reaction of W(OH)2F4 with H2O to form W(OH)3F3 and HF in the gas phase
functional: ωB97M-V//ωB97X-D3(BJ)
remark: this method missed its lab check on activation energies
enthalpy of activation at 298 K (singlet pathway, from separated reactants): 50.2 kJ/mol

vapor-phase HF addition to RuOF<sub>4</sub> producing Ru(OH)F<sub>5</sub>
functional: PBE0-D3(BJ)//ωB97X-D3(BJ)
remark: not checked against measurements; spin-contaminated
activation enthalpy at 298 K relative to the separated reactants on the triplet surface: 106.2 kJ/mol